hcp Re (P63/mmc) by PW91 (remark: doubtful) -> average electron speed at the Fermi level 5.015 10⁵ m/s
Fe3N (P6322), neutral C interstitial, 24-atom cell by DFT (PBE) -> maximum displacement of a host atom from its unrelaxed position 0.083 Å
trigonal Ca₂AsCl (P3m1) by DFT (PBEsol) -> calculated band-gap energy 1.68 eV
monoclinic Nb₂W₂Al₁₁Zn (Cm), distant dopant pair by rev-vdW-DF2 -> density of states within about 0.4 eV of the Fermi energy 0.278 states/eV per atom
cubic Zn₃CdO₄ (Pm3̄m) by DFT (PBEsol) (remark: doubtful: the cell and its end members may not have kept one structure) -> mixing energy relative to CdO and ZnO in the Fm3̄m structure 90.31 meV/atom
GeO₂, thin film exposing the (001) face, thickness ≈ 9 Å, S substituted for the outermost O by DFT (PBE) -> electron affinity (EA) 5.44 eV
Cu3NbSe3S (R3m) by DFT (PBE) -> unit-cell edge length a 7.955 Å, c-axis length 10.01 Å
B1 InN by PET-MAD-S 1.6 (machine-learned potential) -> VRH shear modulus G 105.9 GPa, VRH-averaged elastic modulus E 267.3 GPa, second-order elastic constant C11 286.6 GPa, second-order elastic constant C12 137.9 GPa, second-order elastic constant C44 134.2 GPa, νH 0.262
orthorhombic NbW₃Se₈ (Pmm2) by LAK (remark: doubtful: it includes the strain energy of another functional's geometry) -> heat of formation -0.58 eV/atom
monoclinic In₅GaPSb₄As (Cm) by DFT (PBE) -> volume per atom 32.4 A^3/atom
orthorhombic Cu₂FeSnS₄ (Fmm2) by DFT (r2SCAN) -> max. atomic spin moment ms 3.231 μB
La4AgAuCu2Se8 (P2) by SevenNet-0 (machine-learned potential) -> frequency of the highest optical mode at Γ in the computed cell 193.0 cm^-1